DFT results

amorphous InGaZnO4, O atom (bonded to 2 In and 2 Zn; 2.60 Å from the defect) at interstitial H (charge -1; as a hydroxyl; nearest metals Ga at 2.3 Å, In at 2.8 Å, In at 2.9 Å, In at 3.2 Å and In at 3.3 Å) / r2SCAN (remark: not checked against measurements; a learned potential made the glass; it may ionize in a larger cell; metals trap two of the electrons, and in HSE06 such forms are almost never as stable as charge +1; without the cell's charged background, about 0.2 eV higher per unit of positive charge; with the core hole its sign may differ) / initial-state O 1s binding-energy shift (relative to its element's mean in the defect-free film) -0.21 eV / initial-state O 1s binding-energy shift (relative to the same atom without the defect) -0.61 eV
amorphous multicomponent oxide with In, Ga and Zn cations in a mole ratio of 1:3:2, O atom (neighbours Ga at 1.80 Å (which has 4 O), Ga at 1.83 Å (4 O), Ga at 2.01 Å (5 O); 2.87 Å from the defect) at an O vacancy holding two H (charge 0; as two H on metals; the missing O was bonded to 2 Ga and 1 Zn; nearest metals Ga at 1.9 Å, Ga at 2.0 Å, Zn at 2.2 Å, Ga at 3.1 Å and Ga at 3.2 Å) / r2SCAN (remark: not checked against measurements; a learned potential made the glass; with the core hole its sign may differ) / initial-state O 1s binding-energy shift (relative to its element's mean in the defect-free film) -0.51 eV / initial-state O 1s binding-energy shift (relative to the same atom without the defect) -0.49 eV